Computed values

crystal  symmetry  case  method  remark  result
Hg<sub>4</sub>SeS<sub>3</sub>  Pmn2<sub>1</sub>  hydrogen at an interstitial site  a hydrogen-like model (on r2SCAN+rVV10's band mass)  a hydrogen-like estimate  energy separation between the deepest defect level and the nearest band edge 0.00 eV; donor level below the CBM 0.00 eV
Sn3As2Te2S4  R-3m  interstitial H  a hydrogen-like model (on r2SCAN+rVV10's band mass)  a hydrogen-like estimate  energy separation between the deepest defect level and the nearest band edge 0.00 eV; acceptor ionization energy ΔE<sub>A</sub> from the valence band edge 0.00 eV
α-TeO2  P41212  Sb on Te's site  r2SCAN, against HSE06's band edges  -  energy separation between the deepest defect level and the nearest band edge 1.23 eV; acceptor transition level of the dopant relative to the valence-band maximum 1.23 eV
ZnMgO<sub>2</sub>  Pmc2<sub>1</sub>  lithium atom occupying a magnesium lattice site  r2SCAN, against HSE06's band edges  -  energy separation between the deepest defect level and the nearest band edge 1.21 eV; acceptor ionization energy ΔE<sub>A</sub> from the valence band edge 1.21 eV; classical capture barrier 1.00 eV; acceptor-related photoluminescence band maximum ħω_max 1.82 eV
SbAsS<sub>3</sub>  Pnma  germanium atom occupying an arsenic lattice site  r2SCAN+rVV10, against HSE06's band edges  -  energy separation between the deepest defect level and the nearest band edge 0.89 eV; donor level below the CBM 1.02 eV; acceptor ionization energy ΔE<sub>A</sub> from the valence band edge 0.89 eV; classical capture barrier 0.27 eV; acceptor-related photoluminescence band maximum ħω_max 0.73 eV
Cd2ZnO3  Imm2  Na on Cd's site  r2SCAN, against HSE06's band edges  -  energy separation between the deepest defect level and the nearest band edge 0.27 eV; acceptor ionization energy ΔE<sub>A</sub> from the valence band edge 0.27 eV
Tm<sub>5</sub>RbS<sub>8</sub>  C2/m  phosphorus atom occupying a sulfur lattice site  r2SCAN+rVV10, against HSE06's band edges  4f levels left out  energy separation between the deepest defect level and the nearest band edge 1.21 eV; acceptor transition level of the dopant relative to the valence-band maximum 1.21 eV
GeSe<sub>2</sub> (germanium(IV) selenide)  Fdd2  arsenic atom occupying a selenium lattice site  r2SCAN+rVV10, against HSE06's band edges  -  energy separation between the deepest defect level and the nearest band edge 0.96 eV; donor level below the CBM 1.52 eV; acceptor transition level of the dopant relative to the valence-band maximum 1.65 eV
cubic diindium trioxide  -  zinc atom occupying an indium lattice site  r2SCAN, against HSE06's band edges  -  energy separation between the deepest defect level and the nearest band edge 1.18 eV; acceptor transition level of the dopant relative to the valence-band maximum 1.18 eV
SnHf<sub>2</sub>O<sub>5</sub>  Pca2<sub>1</sub>  scandium atom occupying a hafnium lattice site  a hydrogen-like model (on r2SCAN+rVV10's band mass)  a hydrogen-like estimate  energy separation between the deepest defect level and the nearest band edge 0.06 eV; acceptor transition level of the dopant relative to the valence-band maximum 0.06 eV
TaCu<sub>3</sub>Se<sub>2</sub>S<sub>2</sub>  F-43m  hafnium atom occupying a tantalum lattice site  r2SCAN, against HSE06's band edges  -  energy separation between the deepest defect level and the nearest band edge 0.16 eV; acceptor transition level of the dopant relative to the valence-band maximum 0.16 eV
AsTeSe  C2/m  hydrogen at an interstitial site  r2SCAN+rVV10, against HSE06's band edges  -  energy separation between the deepest defect level and the nearest band edge 0.11 eV; donor level below the CBM 0.55 eV; acceptor ionization energy ΔE<sub>A</sub> from the valence band edge 0.11 eV; formation energy of H_i⁺ at the VBM 1.19 eV
Zn2BeS3  Cc  P on S's site  r2SCAN+rVV10, against HSE06's band edges  -  energy separation between the deepest defect level and the nearest band edge 1.22 eV; acceptor ionization energy ΔE<sub>A</sub> from the valence band edge 1.22 eV; classical capture barrier 4.72 eV; acceptor-related photoluminescence band maximum ħω_max 2.60 eV
SrBa<sub>3</sub>C<sub>6</sub>  Pm  nitrogen atom occupying a carbon lattice site  a hydrogen-like model (on r2SCAN+rVV10's band mass)  a hydrogen-like estimate  energy separation between the deepest defect level and the nearest band edge 0.08 eV; dopant donor level below the CBM 0.08 eV
Sr<sub>3</sub>BaTe<sub>2</sub>Se<sub>2</sub>  R-3m  rubidium atom occupying a strontium lattice site  r2SCAN, against HSE06's band edges  -  energy separation between the deepest defect level and the nearest band edge 0.27 eV; acceptor ionization energy ΔE<sub>A</sub> from the valence band edge 0.27 eV
tetragonal barium dioxide  -  cesium atom occupying a barium lattice site  r2SCAN, against HSE06's band edges  -  energy separation between the deepest defect level and the nearest band edge 1.31 eV; acceptor transition level of the dopant relative to the valence-band maximum 1.31 eV
Zn<sub>7</sub>MgO<sub>8</sub>  Cm  lithium atom occupying a zinc lattice site  r2SCAN, against HSE06's band edges  -  energy separation between the deepest defect level and the nearest band edge 0.52 eV; acceptor ionization energy ΔE<sub>A</sub> from the valence band edge 0.52 eV
GaZnPS  Pmm2  copper atom occupying a zinc lattice site  r2SCAN, against HSE06's band edges  -  energy separation between the deepest defect level and the nearest band edge 0.70 eV; Cu acceptor level above the valence band maximum 0.70 eV
B<sub>2</sub>F<sub>4</sub> (tetrafluorodiborane)  P2<sub>1</sub>/c  hydrogen at an interstitial site  r2SCAN+rVV10, against HSE06's band edges  relaxed again to a b axis 12% shorter than its try's  energy separation between the deepest defect level and the nearest band edge 3.16 eV; donor level below the CBM 3.36 eV; acceptor ionization energy ΔE<sub>A</sub> from the valence band edge 4.69 eV; formation energy of H_i⁺ at the VBM -1.22 eV
MgBe3Po2Te2  P3m1  interstitial H  r2SCAN+rVV10, against HSE06's band edges  -  energy separation between the deepest defect level and the nearest band edge 0.10 eV; donor level below the CBM 1.50 eV; acceptor ionization energy ΔE<sub>A</sub> from the valence band edge 0.10 eV; formation energy of H_i⁺ at the VBM 1.23 eV
GaCd<sub>2</sub>AgS<sub>4</sub>  Pmn2<sub>1</sub>  phosphorus atom occupying a sulfur lattice site  r2SCAN, against HSE06's band edges  -  energy separation between the deepest defect level and the nearest band edge 1.03 eV; acceptor ionization energy ΔE<sub>A</sub> from the valence band edge 1.19 eV; classical capture barrier 0.55 eV; acceptor-related photoluminescence band maximum ħω_max 0.76 eV
Zn<sub>6</sub>As<sub>3</sub>Br<sub>2</sub>Cl  Pbam  lithium atom occupying a zinc lattice site  r2SCAN+rVV10, against HSE06's band edges  -  energy separation between the deepest defect level and the nearest band edge 1.09 eV; donor level below the CBM 1.40 eV; acceptor ionization energy ΔE<sub>A</sub> from the valence band edge 1.09 eV
BiSc4IrSb4I30  P1  Mg on Sc's site  r2SCAN+rVV10, against HSE06's band edges  -  energy separation between the deepest defect level and the nearest band edge 0.48 eV; acceptor ionization energy ΔE<sub>A</sub> from the valence band edge 0.48 eV; classical capture barrier 3.66 eV; acceptor-related photoluminescence band maximum ħω_max 1.84 eV
Sr3GeO  Pnma  interstitial H  r2SCAN+rVV10, against HSE06's band edges  -  energy separation between the deepest defect level and the nearest band edge 0.28 eV; donor level below the CBM 0.28 eV; acceptor ionization energy ΔE<sub>A</sub> from the valence band edge 0.45 eV; formation energy of H_i⁺ at the VBM 0.61 eV